{"compound": "Al7InN8", "space_group": "Cm", "system": "Pd_{In}, atomically ordered alloy", "method": "r2SCAN meta-GGA", "remark": "the spin is unsure", "m_loc(Pd), q = +2, PAW-sphere projection [μB]": 0.38, "m_loc(Pd), q = +1, PAW-sphere projection [μB]": 0.79, "m_loc(Pd), q = 0, PAW-sphere projection [μB]": 1.31, "m_loc(Pd), q = -1, PAW-sphere projection [μB]": 1.03, "m_loc(Pd), q = -2, PAW-sphere projection [μB]": 0.57}